Calculated properties

crystal; space group; functional; remark; result
Sr₄GeSe₅; I4; r2SCAN+rVV10; -; "gap slope with pressure -62.9 meV/GPa; computed gap slope with log volume 2.81 eV; computed least direct gap slope with log volume 2.30 eV; hydrostatic bulk modulus 44.7 GPa"
IOF₃; P2₁2₁2₁; r2SCAN+rVV10; -; "gap slope with pressure -59.8 meV/GPa; computed gap slope with log volume 1.07 eV; computed least direct gap slope with log volume 0.60 eV; hydrostatic bulk modulus 17.8 GPa"
Cu₂CdGeTe₃Se; Cm; r2SCAN+rVV10; -; "gap slope with pressure 17.8 meV/GPa; computed gap slope with log volume -1.02 eV; computed least direct gap slope with log volume -2.61 eV; hydrostatic bulk modulus 57.0 GPa"
CaFeF6; P-1; r2SCAN+U; -; "gap slope with pressure 16.3 meV/GPa; computed gap slope with log volume -0.23 eV; computed least direct gap slope with log volume -0.41 eV; log moment slope with log volume 0.04; hydrostatic bulk modulus 14.3 GPa"
BaCu(SeO₃)₂; P2₁/c; r²SCAN; -; "gap slope with pressure 17.3 meV/GPa; computed gap slope with log volume -0.66 eV; computed least direct gap slope with log volume 1.54 eV; log moment slope with log volume 0.02; hydrostatic bulk modulus 38.0 GPa"
Ba₂Mn₂OSe₂F₂; I4/mmm; r²SCAN; -; "gap slope with pressure -65.3 meV/GPa; computed gap slope with log volume 4.06 eV; computed least direct gap slope with log volume 2.71 eV; log moment slope with log volume 0.12; hydrostatic bulk modulus 62.2 GPa"
Sr₂SmCu₂TaO₈; P4/mmm; r²SCAN; "4f levels left out; 4f moments left out"; "gap slope with pressure 7.2 meV/GPa; computed gap slope with log volume -1.03 eV; computed least direct gap slope with log volume 0.45 eV; log moment slope with log volume 0.32; hydrostatic bulk modulus 143 GPa"
LaMgON; Pca2₁; r²SCAN; -; "gap slope with pressure -24.1 meV/GPa; computed gap slope with log volume 2.28 eV; computed least direct gap slope with log volume 2.44 eV; hydrostatic bulk modulus 94.3 GPa"
ordered Mg₀.₅Hg₀.₅Se; Cm; r2SCAN+rVV10; -; "gap slope with pressure 49.7 meV/GPa; computed gap slope with log volume -2.55 eV; computed least direct gap slope with log volume -2.55 eV; hydrostatic bulk modulus 51.3 GPa"
FeSc2TiO6; P1; r2SCAN+U; -; "gap slope with pressure -15.8 meV/GPa; computed gap slope with log volume 2.82 eV; computed least direct gap slope with log volume 2.68 eV; log moment slope with log volume 0.01; hydrostatic bulk modulus 179 GPa"
BPSe₄; I222; r2SCAN+rVV10; -; "gap slope with pressure -231 meV/GPa; computed gap slope with log volume 3.04 eV; computed least direct gap slope with log volume 2.24 eV; hydrostatic bulk modulus 13.2 GPa"
RbGeCl₃; P2₁/m; r2SCAN+rVV10; -; "gap slope with pressure -75.1 meV/GPa; computed gap slope with log volume 1.06 eV; computed least direct gap slope with log volume 1.04 eV; hydrostatic bulk modulus 14.1 GPa"